low-density a-InGaZnO4 model with ρ = 5.53 g·cm⁻³, Ga atom (bonded to 5 O; 3.69 Å from the defect) at an O vacancy (charge +2; the missing O was bonded to 2 In and 1 Ga; nearest metals In at 2.1 Å, In at 2.5 Å, Ga at 2.6 Å, Ga at 3.2 Å and Zn at 3.6 Å) | r²SCAN (remark: such values missed their lab check; a learned potential made the glass; includes a lasting rearrangement of the glass) | gallium-71 quadrupolar coupling C_Q 11.1 MHz | asymmetry parameter η of the electric field gradient tensor 0.16